| Compound | Symmetry | Theory | Unit-cell parameter a [Å] | Lattice parameter b [Å] | Unit cell dimension c [Å] |
|---|---|---|---|---|---|
| Sc2V3Si3 | #38 | GGA-PBE | 5.045 | 13.15 | 7.379 |